Calculations on TaSe2 (P-6m2) (-2% biaxial strain in the (0001) plane) with r2SCAN+D3(BJ) yield a lattice parameter a of 3.379 angstrom, a unit-cell parameter c of 25.84 angstrom, a mass density of 8.810 g cm⁻³, a mean nearest-neighbour (NN) spacing of 2.575 angstrom, a minimum distance from Se to its nearest neighbors of 2.573 angstrom and a first-shell Se bond distance (max.) of 2.577 angstrom. As measured, unstrained TaSe2 (4Ha, P-6m2) has a = 3.436 Å and a density of 8.665 g/cm³.

Calculations on NiRuGe (No. 129) with AM05 yield an average DOS within approximately ±0.2 eV of the Fermi level of 1.281 states/eV per atom, an electron spin polarization in an energy window around EF of -17.07 % and a maximum local spin moment of 0.396 Bohr magnetons.

Calculations on Ga5InP4As2 (No. 156) with r²SCAN (remark: without LO-TO splitting) yield an ω_max(Γ) of 380 cm⁻¹.

Calculations on zincblende MgSe (No. 216) with RPA@r2SCAN yield a ΔE relative to the NiAs-type structure of -4.24 meV per atom.

Calculations on rhombohedral WS2 (uniaxially strained by +1% along [11-20]) with HSE06+D3(BJ) yield a computed min. direct gap of 2.271 eV. Experiment gives unstrained WS2 (3R, R3m) a smallest direct gap of 2.06 eV (77 K, A exciton transition energy, exciton binding not added).

Calculations on Ag2Cu6Ge (No. 44) with HSE06 yield a volume of 13.8 Å3/atom.

With PBEsol, we obtain for GaCu2Rh (No. 123) (uniaxially strained by +3% along [110]) an average DOS within approximately ±0.2 eV of the Fermi level of 0.253 states/eV per atom, an average electron speed at the Fermi level of 6.158 10⁵ m/s, a total energy per atom referenced to zero strain of 8.115 meV per atom and an applied uniaxial stress (σ > 0 for tension) of 6.479 GPa.

With PET-MAD-S 1.6+D3(BJ) (machine-learned potential), we obtain for In2SbBi (No. 115) a mean κ_lat (T = 300 K) of 8.701 W/m-K, a κph(300 K) perpendicular to the c axis of 8.816 W/m-K, a lattice thermal conductivity parallel to c (300 K) of 8.472 W/m-K and a mean phonon thermal conductivity κph at 300 K, excluding phonon-isotope scattering of 8.716 W/m-K.

Calculations on AgMgF4 (No. 140) with PBEsol yield a volume of 11.6 Å3/atom.

Calculations on Al3ZnTi3Si2 (No. 189) with TPSS yield an average DOS within approximately ±0.2 eV of the Fermi level of 0.646 states/eV per atom.

With PET-OMat-S (machine-learned potential), we obtain for AlLuO3 (No. 26) a volume of 10.9 Å3/atom.

With PBEsol, we obtain for ZnNaKTe2 (No. 119) a Debye characteristic temperature from elastic data of 147.9 K.

Calculations on Au2CdSiS4 (Pmn21) (on the lattice of Au2ZnSiS4) with vdW-DF-cx yield a computed min. direct gap of 1.630 eV.

With PBEsol, we obtain for TaHfCa2Sb4 (No. 10) an average DOS within approximately ±0.2 eV of the Fermi level of 0.490 states/eV per atom, a polycrystalline shear modulus in the Voigt-Reuss-Hill approximation of 32.63 GPa, a Hill Young's modulus EH of 83.86 GPa, a Hill-averaged Poisson ratio of 0.285, a polycrystalline longitudinal sound velocity of 3.831 km s⁻¹ and an isotropic aggregate VS of 2.100 km s⁻¹.

With PBEsol, we obtain for BiMg2AsP2 (No. 1) an electron effective mass of 0.15 m_0.

With HISS, we obtain for DyV2O6 (P-31m) a maximum local spin moment of 4.931 Bohr magnetons.

With vdW-DF2, we obtain for W2MoPd (P4/mmm) a volume of 16.9 Å3/atom.

Calculations on B2 CuPd (No. 221) (at a pressure of 16 GPa) with MS-B86bl yield an average DOS within approximately ±0.2 eV of the Fermi level of 0.956 states/eV per atom and an average electron speed at the Fermi level of 3.315 10⁵ m/s.

Calculations on ZnPt3CaSr (No. 160) with PBEsol+SOC yield an average DOS within approximately ±0.2 eV of the Fermi level of 0.296 states/eV per atom.

With PBEsol+DMFT, we obtain for ZrTiNbAu (Cmm2) a long-time d-shell moment in the paramagnet (maximum over sites) of 0.173 Bohr magnetons, a largest instantaneous d-electron local moment of 1.761 Bohr magnetons and a quasiparticle mass renormalization of 1.119.

Calculations on Mo6V (No. 166) with N12 yield a volume of 15.1 Å3/atom.

With HSE06, we obtain for VBiO4 (No. 5) (remark: doubtful: the k-points may have missed a band edge, or a crossing of bands) a computed energy band gap of 4.46 eV.

With M06-SX, we obtain for GaRuSr2 (No. 160) ((0001)-plane biaxial strain: +1.5%, cell clamped out of plane) a computed energy band gap of 0.00 eV.

Calculations on Al2BaS2Se2 (No. 66) with PBEsol+D3(BJ) yield a volume of 25.6 Å3/atom.

With HSE06+D3, we obtain for YHSeS (Pm) a volume of 23.3 Å3/atom.

With PBEsol, we obtain for PtSn2HfS8 (No. 12) (remark: doubtful) an average electronic part of the relative permittivity of 9.174 and a n_avg (long-wavelength limit, mean over directions) of 3.029.

Calculations on VZn5 (P2/m) (on the lattice of ZrZn5) with PBEsol yield a softest optical mode frequency at q = 0 (negative if unstable) of 92.98 cm⁻¹.

Calculations on NbTi3N4 (Pmmm) (on the lattice of HfTi3N4) with r²SCAN yield a computed energy band gap of 0.00 eV.

With PBEsol, we obtain for Ca2LiSbO (No. 123) a bulk modulus K of 61 GPa.

With r2SCAN+D3(BJ), we obtain for ordered Hg0.4Cd0.6S0.8Se0.2 (No. 160) a computed energy band gap of 0.25 eV.

With r2SCANh, we obtain for ordered Sn0.5Ge0.5Se2 (No. 5) (uniaxially strained by -3% along [100]) a computed min. direct gap of 2.415 eV, a total energy per atom referenced to zero strain of 1.186 meV per atom and an applied uniaxial stress (σ > 0 for tension) of -0.430 GPa.

Calculations on ordered K3AuI0.5Br1.5 (No. 5) with HISS yield a computed min. direct gap of 3.933 eV.